crystal & case & theory & remark & result \\
\hline
gaseous NF2Cl & name: chlorodifluoroamine & B2GP-PLYP-D3(BJ)//ωB97X-D3(BJ) & - & ionization energy without geometry relaxation 12.11 eV \\
co-substituted B/Sc pair on two Ga sites at the 180° ferroelectric domain wall parallel to (10$\bar{1}$0) in wurtzite GaN & zigzag inversion domain boundary (IDB*), charge state q = 0, defect at fractional coordinates (0.333, 0.667, 0) and (-0.333, 0.333, -0.5) of the non-polar parent cell, one defect per 99 Å² of wall, planar wall motion & r2SCAN+rVV10 & not checked against measurements & ΔE$_{barrier}$ for the DW to pass the defect, overall, easier direction 3.643 eV; overall barrier to wall passage through the defect, higher-barrier direction 3.723 eV; E$_b$ of the pristine domain wall (same wall area) 3.439 eV \\
isolated Ru adatom on Co(0001) whose top layer contains In at a fraction of 1/4 & - & RPBE & the same calculation in r2SCAN+rVV10 missed its lab check on metal adatoms; the added element's arrangement is assumed; one such structure, met by chance & adsorption energy vs. the gas-phase atom in the incorporated or restructured geometry -5.369 eV \\
splitting of Si(OSiH$_3$)$_2$(SiH$_3$)-SiH$_3$ (a cluster standing in for silicon buried under its native oxide film) at its Si-Si bond by OH⁻ dissolved in water & 3 added explicit waters, c(etchant) = 1 mol/L, along the associative path & ωB97M-V/C-PCM//B3LYP-D4 & this method missed its lab check; in ωB97M-V/SMD it lies below a neighboring minimum, so is no barrier from that side & first transition-state free energy with respect to infinitely separated reactants (silicon–oxygen bond formation and hydrogen transfer, 25 °C) 33.9 kJ/mol \\
amorphous AlOF & ligand transfer F* + Hacac → acac* + HF, which hands acac to a top Al atom (originally bonded to 4 F and 2 O), 1.39 nm² slab cell & rev-vdW-DF2//r2SCAN+rVV10 & not checked against measurements; one site of one small amorphous model; the starting site has a lower form & E$_{ads}$ of the reactant prior to reaction (more negative = stronger binding) -1.16 eV; ΔE$_{rxn}$ (separated reactants → separated products, lowest-energy surface configuration found) -0.55 eV \\
MgO & C in an interstitial position, 1×10^20 uncharged defects per cm³, each with 2 unpaired electrons & PBEsol (partly with r2SCAN force constants) + T-matrix and Boltzmann transport & the same calculation in r2SCAN missed its lab check; leaves out scattering by the defect's spin or reorientation & κ$_{lat}$ at room temperature with defect-induced IFC changes alone (defect mass set to zero) 38.4 W/m·K \\
OH-terminated amorphous SiO$_2$ (4.1 OH/nm²) & reaction O-H* + (O)2SiH(NMe2)* → (O)3SiH* + HNMe2 (later ligand exchange; following O-H* + SiH(NMe2)3 → O-SiH(NMe2)2* + HNMe2 and then O-H* + O-SiH(NMe2)2* → (O)2SiH(NMe2)* + HNMe2; the grafted Si is bonded to two O of the surface), in-plane supercell area 1.45 nm² & rev-vdW-DF2//r2SCAN+rVV10 & not checked against measurements; one patch of a glass that a learned potential made & best-site reaction energy, products separated 0.90 eV \\
OH-covered Cu$_2$O(100) (5.6 bridging OH per nm²), a model for native Cu oxide & reaction Ru(EtCp)2 → C14H17Ru* + H* (by C-H scission, and then H2O leaves to the gas; Ru(EtCp)2 = bis(ethylcyclopentadienyl)ruthenium) at a full inhibitor layer of ethanol (bound by EtOH + OH* → C2H5O* + H2O; 5.6 per nm²), less one molecule per cell,, in-plane cell area 1.43 nm² & HSE06-D3(BJ)//r2SCAN+rVV10 & not checked against measurements & reaction energy to the adsorbed products, relative to the separated reactants 0.64 eV; energy of the separated products relative to the separated reactants 0.91 eV \\
elementary step CFO* + * → CO* + F* on Rh(111) & - & RPBE//rev-vdW-DF2 & the saddle is mainly another motion than the bond's breaking & forward activation barrier from the adsorbed reactant 0.14 eV \\
rutile GeO$_2$ & N in an interstitial position, each chemical potential set to the energy per atom of the pure element & HSE & a lower state may be missing; not checked against measurements & defect formation enthalpy with the Fermi energy at midgap 6.45 eV; equilibrium charge state for a mid-gap Fermi level 0.00 e; defect formation energy at the valence band maximum (q = +1) 4.73 eV; defect formation energy at the valence band maximum (q = 0) 6.45 eV; defect formation energy at the valence band maximum (q = -1) 9.48 eV \\
reaction SeH(CF$_3$)(g) + e⁻ → Se(CF$_3$)⁻(g) + H(g) & - & PBE0-D3(BJ)//ωB97X-D3(BJ) & not checked against measurements & thermodynamic threshold (T = 0 K) 0.37 eV \\
clean W(110) & reaction [C5H14NSi]* + SiH(NMe2)3 → NMe2* + [C5H14NSi]SiH(NMe2)2* (SiH(NMe2)3 = tris(dimethylamino)silane) at a full inhibitor layer of (dimethylamino)trimethylsilane (bound by SiMe3(NMe2) → SiC5H14N* + ½ H2; 2.0 per nm²), lateral cell area 1.48 nm², under 10 Pa of gas & transition-state theory on r2SCAN+rVV10 & not checked against measurements; from a constrained structure, not a true saddle; the final products' energy is unknown; with estimated vibrations & log10 of the net rate per site in s⁻¹ at 150 °C, for this reaction in the absence of competing ones -46.7; log10 of the net rate per site in s⁻¹ at 250 °C, for this reaction in the absence of competing ones -38.5; log10 of the net rate per site in s⁻¹ at 350 °C, for this reaction in the absence of competing ones -33.0 \\